PBEsol gives a sheet of HfZrS₄ a reciprocal of the direction-averaged inverse hole effective mass of 0.238 m_e.